First-principles data

1. 4H-silicon carbide, pair made of an interstitial H atom and a C-on-Si antisite (Hᵢ–C_{Si}), 4H polytype, charge 0, spin 1/2, on the hexagonal site of Si, about Cs symmetry, nucleus: C with 1 H at 1.09 Å and 3 Si at 1.85 Å, 2.74 Å from the atom with the most spin: DD-PBE0 on HSE06 geometries ¹³C Fermi contact term a 44.0 MHz, b(¹³C) (where A∥ = a + 2b) 5.75 MHz, net unpaired spin inside the atomic Voronoi polyhedron 0.047 electrons
2. amorphous In-Ga-Zn oxide (In:Ga:Zn = 1:1:4), O atom (bonded to 3 In and 1 Zn; 3.06 Å from the defect) at an O vacancy (charge +2; the missing O was bonded to 2 In and 2 Zn; nearest metals Zn at 2.4 Å, In at 2.4 Å, In at 2.4 Å, Zn at 2.9 Å and Zn at 3.4 Å): LAK on r2SCAN geometries (remark: such values missed their lab check; a learned potential made the glass) ¹⁷O quadrupolar coupling constant C_Q -2.87 MHz
3. MoBr₄ on Br-precovered Mo(110) (5.3 Br/nm²), 1.12 nm² cell: RPBE//rev-vdW-DF2 (remark: the same calculation in rev-vdW-DF2 missed its lab check on clean surfaces; it may split as it lands; an adsorbed state may be short-lived) change in adsorption energy relative to the clean surface (positive = weaker binding) 3.53 eV
4. α-cristobalite SiO2(101) with 4.9 single silanols per nm², C atom (in C9H23HfN2O; bonded to 2 H, N and C; one of 2 alike) of the adsorbed product of the step O-Hf(NEtMe)3* + iPrOH → O-Hf(NEtMe)2(OiPr)* + HNEtMe (earlier: Hf(NEtMe)4 binds at O-H and loses NEtMe as HNEtMe), coverage 0.61 per nm²: PBEsol ΔSCF on r2SCAN+rVV10 geometries (remark: its lab check passed, but had no case like this; the product may have lower forms) binding energy Eb of the carbon 1s level with respect to the vacuum level of the surface without adsorbates (calibrated to one measured line) 290.57 eV